PW91 run on orthorhombic MgPdF4 (No. 65), -1% (010) biaxial strain finished: calculated VBM–CBM gap = 0.00 eV
GGA-PBEsol run on Ge2STe (Cm) (remark: doubtful) finished: hole conductivity effective mass (directional harmonic mean) = 0.080 m_e
GGA-PBE run on tetragonal MgReSbBi (No. 139), in the LiReSbBi lattice (remark: doubtful) finished: N(E) within ~0.2 eV of EF = 0.784 states/eV per atom
GGA-PBEsol run on CoCu (Pmm2), -0.75% biaxial strain in the (001) plane finished: average volume per atom = 10.8 Å³ per atom
r²SCAN run on rhombohedral KYS2 (No. 166) finished: heat of formation = -2.20 eV/atom
GGA-PBE run on tetragonal NaLaGe2O6 (No. 121), in the NaLaSn2O6 lattice finished: calculated VBM–CBM gap = 0.16 eV
MACE-MPA-0 (machine-learned potential) run on tetragonal KInClBr (No. 99) finished: average volume per atom = 31.0 Å³ per atom
optB88-vdW run on monoclinic NbSn2Te6 (No. 12) (remark: doubtful: the average over energy may be far from the value at the Fermi level itself, and can even change the other way) finished: N(E) within ~0.2 eV of EF = 0.469 states/eV per atom
GGA-PBEsol run on monoclinic CoPd3Si4 (No. 6), +1.2% (001) biaxial strain finished: longest Si bond length in the first coordination shell = 2.901 Å, strain perpendicular to the (001) plane = -1.197 %
HSE run on monoclinic ScAlNb2O8 (No. 8) finished: calculated lowest direct band-gap energy E_dir = 5.263 eV
HSE run on orthorhombic hafnium disulphide (No. 29) finished: calculated lowest direct band-gap energy E_dir = 2.341 eV
r2SCAN+rVV10 run on orthorhombic niobium(V) oxide (No. 59) finished: calculated lowest direct band-gap energy E_dir = 3.370 eV [lab value: Nb2O5 (orthorhombic, Pbam): band gap 3.5 eV]
MACE-MPA-0 (machine-learned potential) run on tetragonal RuFe2Co (No. 123) (remark: without LO-TO splitting) finished: highest phonon wavenumber at q = 0 (without LO–TO splitting) = 234 cm⁻¹
GGA-PBE run on tetragonal ordered KCl0.2Br0.8 (No. 139) (remark: without LO-TO splitting) finished: highest phonon wavenumber at q = 0 (without LO–TO splitting) = 156 cm⁻¹
GGA-PBE run on Ba2ZrTiO6 (Pmm2), -2.25% biaxial strain in the (001) plane, other dimensions held finished: direction-averaged in-plane stress σip (positive for tension) = -9.319 GPa
PET-OMat-S (machine-learned potential) run on GeS (P63/mmc) (remark: doubtful: it includes the strain energy of another functional's geometry) finished: relative energy E_rel (reference: Pnma structure) = 114.4 meV/atom
SevenNet-l3i5 (machine-learned potential) run on monoclinic ordered Hf0.5Ti0.5MoSi4 (No. 6), +1.6% (100) biaxial strain finished: strain energy = 3.124 meV/atom, direction-averaged in-plane stress σip (positive for tension) = 2.099 GPa
WC run on monoclinic PtNiGeSi (No. 6), pressure: 5 GPa finished: average volume per atom = 13.9 Å³ per atom
LDA run on hexagonal NbSTe (No. 187) finished: N(E) within ~0.2 eV of EF = 1.129 states/eV per atom
GGA-PBE run on tetragonal Sr2RuSnO6 (No. 87), -1% (100) biaxial strain (remark: not the ground state) finished: average volume per atom = 13.1 Å³ per atom
r²SCAN run on monoclinic Ti5C3Si2 (No. 12), pressure: 3 GPa finished: N(E) within ~0.2 eV of EF = 0.295 states/eV per atom
HSE run on monoclinic TiSi2O6 (No. 5) finished: calculated lowest direct band-gap energy E_dir = 6.080 eV
PET-MAD-S 1.6 (machine-learned potential) run on monoclinic Ga4ScAlN6 (No. 8), uniaxial strain ∥ [001]: -1.2% finished: average volume per atom = 11.6 Å³ per atom
MACE-MPA-0 (machine-learned potential) run on Co2PdFe (P21/m) finished: bulk modulus K = 160 GPa
HSE06@PBE run on trigonal MgGe2ZrO5 (No. 156), +0.75% (0001) biaxial strain finished: calculated VBM–CBM gap = 2.35 eV
GGA-PBEsol run on rhombohedral ordered Ga0.5Al0.5N (No. 160) (remark: without LO-TO splitting) finished: highest phonon wavenumber at q = 0 (without LO–TO splitting) = 707 cm⁻¹
HSE run on rhombohedral YLu2AlN4 (No. 160) finished: calculated lowest direct band-gap energy E_dir = 2.257 eV
r²SCAN run on AlBP2 (P-4m2) finished: calculated lowest direct band-gap energy E_dir = 1.046 eV
r²SCAN run on MgCuP (P-62m) (remark: doubtful: it includes the strain energy of another functional's geometry) finished: heat of formation = -0.50 eV/atom
rVV10 run on hexagonal CrNbS4 (No. 187), -1% (0001) biaxial strain (remark: doubtful) finished: calculated VBM–CBM gap = 0.00 eV
PBE0@PBE run on tetragonal ordered HfSn0.5Si0.5O4 (No. 119), +2% (001) biaxial strain finished: calculated lowest direct band-gap energy E_dir = 6.046 eV
GGA-PBE run on trigonal LiCrPBr (No. 156), +3% (0001) biaxial strain finished: largest on-site spin moment = 2.801 Bohr magnetons